We ran r²SCAN on KTa(PO4)2 (R-3, No. 148) and found that its density is 3.84 g/cm³, its energy above competing phases is 8 meV/atom and its cohesive energy is 5.85 eV/atom.
We ran PBE on TbVB4 (Cmmm, No. 65) and found that its density is 6.93 g/cm³, its energy above competing phases is -11 meV/atom and its states at Fermi level is 0.20 per eV per atom.
We ran r²SCAN on GdBiSc2O6 (P2_1/m, No. 11) and found that its density is 7.17 g/cm³, its energy above competing phases is 33 meV/atom and its cohesive energy is 6.31 eV/atom.
We ran r2SCAN+U on RbCrF3 (P3_121, No. 152) and found that its density is 4.24 g/cm³.
We ran r²SCAN on Y2CBr (P6_3/mmc, No. 194) and found that its density is 5.39 g/cm³, its energy above competing phases is -19 meV/atom, its cohesive energy is 5.46 eV/atom and its states at Fermi level is 0.47 per eV per atom.
When Li2ZnSiO4 (Pc) is calculated with r²SCAN, the density is 3.50 g/cm³, the energy above competing phases is -39 meV/atom and the cohesive energy is 5.08 eV/atom.
We ran r²SCAN on GdNbC2 (P6_3/mmc, No. 194) and found that its density is 8.26 g/cm³, its cohesive energy is 6.87 eV/atom and its states at Fermi level is 0.235 per eV per atom.
We ran r2SCAN+rVV10 on Zr2CO2 (P-3m1, No. 164) and found that its density is 6.30 g/cm³ and its cohesive energy is 7.63 eV/atom.
When SrNi3O6 (C2/m) is calculated with r2SCAN+U, the density is 4.90 g/cm³ and the energy above competing phases is 14 meV/atom.
When LiRu2Si (Fm-3m, No. 225) is calculated with PBE, the density is 8.06 g/cm³, the energy above competing phases is -14 meV/atom, the cohesive energy is 5.25 eV/atom and the states at Fermi level is 0.95 per eV per atom.
We ran r²SCAN on MnCrO4 (Cmcm) and found that its density is 3.88 g/cm³, its energy above competing phases is 121 meV/atom and its cohesive energy is 4.99 eV/atom.
When La3Ni2Si2B12 (I4/mmm, No. 139) is calculated with r²SCAN, the density is 5.35 g/cm³, the energy above competing phases is 15 meV/atom, the cohesive energy is 6.16 eV/atom and the states at Fermi level is 0.24 per eV per atom.
When Cs2AgRhCl6 (Fm-3m) is calculated with r²SCAN, the density is 4.33 g/cm³, the energy above competing phases is -2 meV/atom and the cohesive energy is 3.19 eV/atom.
We ran r2SCAN+rVV10 on LiO2 (R-3m, No. 166) and found that its density is 2.43 g/cm³, its energy above competing phases is 33 meV/atom and its cohesive energy is 3.47 eV/atom.
When UGeTe (P4/nmm, No. 129) is calculated with r²SCAN, the density is 9.38 g/cm³, the energy above competing phases is 82 meV/atom, the cohesive energy is 4.58 eV/atom and the states at Fermi level is 0.90 per eV per atom. In the lab, UGeTe (tetragonal, I4/mmm) shows a density of 9.81 g/cm³ (X-ray density).
When La3BeO (Pm-3m, No. 221) is calculated with r²SCAN, the density is 5.91 g/cm³, the energy above competing phases is 171 meV/atom, the cohesive energy is 4.77 eV/atom and the states at Fermi level is 0.64 per eV per atom.
When CsPF6 (P6_3/mmc, No. 194) is calculated with r²SCAN, the density is 3.42 g/cm³, the energy above competing phases is -230 meV/atom and the cohesive energy is 4.21 eV/atom.
We ran r2SCAN+rVV10 on Rb2LiVCl6 (P-3m1) and found that its density is 2.98 g/cm³, its energy above competing phases is -14 meV/atom and its cohesive energy is 3.70 eV/atom.
We ran PBE on CeZr4N5 (R-3m) and found that its density is 7.47 g/cm³, its energy above competing phases is -2 meV/atom, its cohesive energy is 7.26 eV/atom and its states at Fermi level is 0.48 per eV per atom.
When TaNF (Cc) is calculated with r²SCAN, the density is 9.12 g/cm³, the energy above competing phases is -1 meV/atom and the cohesive energy is 6.72 eV/atom.
When CoNiAs (P4/nmm, No. 129) (non-spin-polarized) is calculated with r²SCAN, the density is 8.96 g/cm³, the cohesive energy is 4.18 eV/atom and the states at Fermi level is 0.174 per eV per atom.
When Mn4CoRhGe4 (Pmm2, No. 25) is calculated with r²SCAN, the density is 7.49 g/cm³, the energy above competing phases is 46 meV/atom, the cohesive energy is 4.11 eV/atom and the states at Fermi level is 0.41 per eV per atom.
We ran r²SCAN on FeO(OH) (P1, No. 1) and found that its density is 4.04 g/cm³ and its cohesive energy is 4.54 eV/atom. In the lab, FeO(OH) (goethite (α), Pnma) shows a density of 4.3 g/cm³.
When Na3AsS4 (I-43m, No. 217) is calculated with r²SCAN, the density is 2.59 g/cm³, the energy above competing phases is -26 meV/atom and the cohesive energy is 3.16 eV/atom.